Simulation summary

## Rb2NaLi2ReO6 (C2/m, No. 12)
DFT-r2SCAN results
magnitude of e²qQ/h at the Na site: 4.56 MHz
highest-frequency Na NQR line: 2.47 MHz
principal EFG component Vzz at the Li site: -0.25 ×10²¹ V/m²
Li-site field-gradient asymmetry parameter: 0.98
magnitude of e²qQ/h at the Li site: 0.239 MHz
highest-frequency Li NQR line: 0.137 MHz

## Ti8C3Sb2N3 (P-3m1, No. 164)
DFT-r2SCAN results
bare conduction-electron plasma energy Ep: 3.82 eV
unscreened plasma energy (minimum over polarisation directions): 2.67 eV
first (lowest) plasmon energy: 15.88 eV
plasmonic figure of merit −ε′/ε″ at 633 nm: 0.41
percentage of solar radiation absorbed by an opaque slab: 38 %
daylight transmittance of a 10 nm film: 30 %

## Sc3HfNi4 (I4/mmm, No. 139)
DFT-r2SCAN results
mean atomic volume: 15.7 Å3/atom

## Mg3Pd5 (Pbam, No. 55)
DFT-r2SCAN results
bulk resistivity times mean free path along the axis where the product is largest: 20.6 ×10⁻¹⁶ Ω m²